Simulation summary

CdMg3Te4 in P-43m, no. 215
functional: r²SCAN+rVV10
magnetic moment per atom: 0.0 μB per atom

Au3P5W2 in R-3m, no. 166
functional: r²SCAN+rVV10
magnetic moment per atom: 0.0 μB per atom